Computed values

| formula | symmetry | method | result |
|---|---|---|---|
| CuGa5S8 | P-42m | r²SCAN shifted to the HSE06 gap | zero-frequency electronic refractive index 2.42; ε∞ 5.85; real refractive index (589 nm) 2.56; long-wavelength Δn 0.077; double refraction for 589 nm light 0.105; optical absorption edge at 1 μm⁻¹ (direct transitions only) 2.48 eV |
| lithium lead uranium sulfide (Li3Pb2US6) | C2/m, monoclinic | r²SCAN shifted to the HSE06 gap | zero-frequency electronic refractive index 2.60; ε∞ 6.75; real refractive index (589 nm) 2.84; long-wavelength Δn 0.198; double refraction for 589 nm light 0.266; optical absorption edge at 1 μm⁻¹ (direct transitions only) 2.44 eV |
| Ba2Ti6O11N2 | Cm, monoclinic | r²SCAN shifted to the HSE06 gap | zero-frequency electronic refractive index 2.29; ε∞ 5.24; real refractive index (589 nm) 2.40; long-wavelength Δn 0.163; double refraction for 589 nm light 0.210; Abbe number 15 |
| K2MnSi4O10 | P-1 | r²SCAN+U shifted to the HSE06 gap | zero-frequency electronic refractive index 1.55; ε∞ 2.40; real refractive index (589 nm) 1.56; long-wavelength Δn 0.009; double refraction for 589 nm light 0.009; Abbe number 67 |